{"compound": "SiO2(101) surface (α-cristobalite) bearing 4.9 OH/nm² as single silanols", "system": "reaction Hf-O-H* + ZnEt2 → Hf-O-ZnEt* + C2H6 (next cycle's ligand exchange; following O-H* + HfCl4 → O-HfCl3* + HCl and then O-HfCl3* + H2O → O-HfCl2(OH)* + HCl and then O-HfCl2(OH)* + H2O → O-HfCl(OH)2* + HCl and then O-HfCl(OH)2* + H2O → O-Hf(OH)3* + HCl; the grafted Hf is bonded to one O and one OH of the surface), slab model with a 1.63 nm² lateral cell", "method": "HSE06-D3(BJ)//r2SCAN+rVV10", "remark": "not checked against measurements", "adsorption energy prior to reaction, negative for binding [eV]": -0.76, "overall reaction energy, from separated reactants to separated products [eV]": -1.26, "reaction energy at the most stable site found, from separated reactants to separated products [eV]": -1.36, "reaction energy from separated reactants to adsorbed products, before desorption [eV]": -1.55, "E_des (product) [eV]": 0.29}
{"compound": "Ge(100)-(2×1) surface with every surface dimer terminated by one Cl per atom", "system": "etch step Cl2(g) → Cl (on its neighbour Ge) + Cl (on the site's own Ge), with the surface's Ge-Ge (the named bond) parted (the first reaction of Cl2 near the Ge-Ge back bond of (*Ge)2GeCl2; once the site has reacted with 1 Cl2), periodic surface cell, 1.28 nm² in area", "method": "HSE06-D3(BJ)//r2SCAN+rVV10", "remark": "not checked against measurements; includes the strain of a crowded layer", "pre-reaction adsorption energy, negative for a bound state [eV]": -0.23, "energy of reaction, separated reactants to product [eV]": -2.10}